First-principles data

- Ba₂Cu₂Cd₂Te₅ [P1, #1], P1 ordering, 56% unlike pairs: r²SCAN (remark: doubtful: it includes the strain energy of another functional's geometry) formation energy -0.90 eV per atom
- Zr₅Ta [P6̄2m, #189]: LDA (remark: doubtful: it includes the strain energy of another functional's geometry) formation energy 0.13 eV per atom
- ordered MoSn₀.₅Ge₀.₅ [R3m, #160]: RPA@r2SCAN formation energy 0.23 eV per atom
- Sn₂ZrSe₅Te [P3m1, #156]: rev-vdW-DF2 formation energy -0.62 eV per atom
- Zr2CrMnCo2 [Cmcm]: GGA-PBEsol (remark: doubtful) formation energy -0.25 eV per atom
- TiAlN₂ [Cm, #8]: HSE (remark: doubtful: it includes the strain energy of another functional's geometry) formation energy -1.46 eV per atom
- KCaNb₂O₆ [Cmmm, #65]: BEEF-vdW (remark: doubtful: it includes the strain energy of another functional's geometry) formation energy -2.74 eV per atom
- GdPd₂Ga₃ [P6/mmm, #191]: HSE formation energy -0.88 eV per atom
- Hf₂NbS₅Te [P3m1, #156]: rVV10 formation energy -1.31 eV per atom
- Nb₃VCr₂Co₂ [Cmcm, #63]: PET-OMat-S (machine-learned potential) formation energy -0.01 eV per atom
- V2MoC2 [Cmc21]: TPSS (remark: doubtful: it includes the strain energy of another functional's geometry) formation energy -0.45 eV per atom
- Y₄PdO₇ [C2/m, #12]: GGA-PBEsol formation energy -3.10 eV per atom
- Zr2Ge [P4/nmm]: PET-MAD-S 1.6 (machine-learned potential) formation energy -0.73 eV per atom
- Mg₂CdHg₄Te₇ [R3m, #160]: PET-MAD-S 1.6 (machine-learned potential) formation energy -0.51 eV per atom
- CoAuAgIn [I-4m2]: LDA (remark: doubtful: it includes the strain energy of another functional's geometry) formation energy 0.12 eV per atom
- Ta₄ReS₁₀ [Cm, #8]: rVV10 formation energy -1.08 eV per atom
- zirconium oxide [Pbcn, #60]: r²SCAN formation energy -3.76 eV per atom [measured: ZrO2 (monoclinic, P21/c): formation enthalpy = -261.5 kcal/mol (298 K)]
- pyrite-type palladium(II) fluoride: BEEF-vdW formation energy -1.17 eV per atom [measured: formation enthalpy = -495 kJ/mol (cubic (fluorite-type))]
- Pd₂AgCu₂In [P6̄m2, #187]: GGA-PBEsol formation energy -0.13 eV per atom
- Sr₄PBiS [I4mm, #107]: SCAN+rVV10 formation energy -1.33 eV per atom
- Zr2Pt3S3Se7 [P3m1]: r2SCAN+D3(BJ) formation energy -0.93 eV per atom
- GaSnBi₂ [Fm3̄m, #225]: LDA formation energy 0.16 eV per atom
- Ag8In [I4/mmm]: BLYP (remark: doubtful: it includes the strain energy of another functional's geometry) formation energy 0.06 eV per atom
- C6H9BF3NO [P21/c]: HSE06+D3(BJ) formation energy -0.79 eV per atom